Calculated properties

We ran r²SCAN on a neutral Cu vacancy in Cs20Li2Cu8GeNb8MoTe40 (C2) and found that its net magnetic moment of the vacancy supercell relative to the pristine supercell is 0.00 Bohr magnetons.
When a neutral Te vacancy in CsLu2CuTeSe3 (Cmcm) is calculated with r²SCAN+rVV10, the net magnetic moment of the vacancy supercell relative to the pristine supercell is 0.00 Bohr magnetons.
When neutral V_Fe in FeNiPt (No. 62) is calculated with r²SCAN, the net magnetic moment of the vacancy supercell relative to the pristine supercell is -2.62 Bohr magnetons.
When a neutral Pt vacancy in Mg32Pt17 (P-4m2) is calculated with r²SCAN, the net magnetic moment of the vacancy supercell relative to the pristine supercell is 0.00 Bohr magnetons.